## beta-silicon carbide, neutral He at an interstitial site, 54-atom simulation cell, Si-rich chemical potentials
DFT-LDA results
remark: doubtful: it includes the strain energy of another functional's geometry
E_f: 2.5 eV

## delta-molybdenum mononitride in P63mc, #186, substitutional In impurity at the Mo site (site 2 of 2), 1 out of 16
GGA-PBEsol results
substitution energy E_sub: 4.2 eV

## SnTaS2 in P63/mmc, #194, neutral Sn-site vacancy, periodic cell with 32 atoms
GGA-PBEsol results
average outward movement of the atoms coordinating the defect site: -0.047 angstrom
largest displacement of a host atom: 0.047 angstrom

## yttrium niobate(001) surface in P21, #4, thickness t = 5.3 Å
GGA-PBE results
E_vac − E_VBM: 3.6 eV

## SnSiO4 in Pmn21, #31
r2SCAN meta-GGA results
remark: doubtful: it includes the strain energy of another functional's geometry
ΔH_f: -2.2 eV/atom

## InSrAs in P3m1, #156, substitutional Na impurity at the Sr site, 16.7% Na substitution
GGA-PBEsol results
remark: doubtful
total magnetization of the cell: 0.184 Bohr magnetons
max. atomic spin moment m_s: 0.010 Bohr magnetons

## HfTiSi2O8 in Cmmm, neutral O interstitial, 24-atom cell, from the pure elements
SevenNet-l3i5 (machine-learned potential) results
E_f: 1.6 eV

## Nb2CIn MAX phase
r2SCAN+SOC results
electronic DOS in a window of about ±0.4 eV centered on the Fermi energy: 0.427 states/eV per atom

## hexagonal H2CdO2, two-dimensional crystal, layer count 2
HSE06@PBE results
theoretical lowest direct band-gap energy E_dir: 3.664 eV

## GeBiSbTe4 in R3m, #160
DFT-LDA results
cell volume per atom: 30 Å³/atom

## Ge2SiN4 in Cc, neutral Ge interstitial, 28-atom cell
r2SCAN+D3(BJ) results
theoretical largest energy gap near the Fermi level: 0.940 eV
theoretical energy gap between occupied and unoccupied states: 0.940 eV

## ZnAlInO4 in R3m, #160, substitutional Sn impurity at the Al site, 1 out of 4
GGA-PBE results
theoretical largest energy gap near the Fermi level: 1.155 eV
theoretical energy gap between occupied and unoccupied states: 0.000 eV